Computed values

crystal; symmetry; system; theory; ionization energy [eV]
alpha-GeTe; R3m; (11-20) surface, 8.4 Å film; GGA-PBE; 4.76
GaVC₂; R3m, rhombohedral; (112̄0) facet, film 9.9 angstroms in thickness; GGA-PBEsol; 4.52
GaAl₂P₃; P3m1, trigonal; (112̄0) facet, film 3.9 angstroms in thickness; optB88-vdW; 6.05
caesium hexafluoroantimonate; R3̄, rhombohedral; (112̄0) facet, film 3.8 angstroms in thickness; r²SCAN; 9.81
ordered MoSe₀.₅S₁.₅; Cm, monoclinic; 2D form, 1-layer; vdW-DF-C09; 5.94
ordered InAs₀.₄Sb₀.₆; R3m, rhombohedral; (112̄0) facet, film 4.5 angstroms in thickness; r²SCAN; 5.13
cubic sodium tetraselenoantimonate; -; (001) facet, film 7.4 angstroms in thickness; GGA-PBE; 5.94
InAlO3; P63/mmc; (10-10) surface, 5.6 Å film; r²SCAN; 6.22
ordered Mg₀.₅Zn₀.₅F₂; P4̄2₁m, tetragonal; (100) facet, film 7.1 angstroms in thickness; GGA-PBE; 8.83
hexagonal InGaO3; P63/mmc; (10-10) surface, 11.5 Å film; GGA-PBEsol; 6.04
In₃P₂As; Imm2, orthorhombic; (010) facet, film 18.9 angstroms in thickness; PW91; 4.98
silver(I) perrhenate; I4₁/a, tetragonal; (001) facet, film 5.8 angstroms in thickness; BLYP; 7.35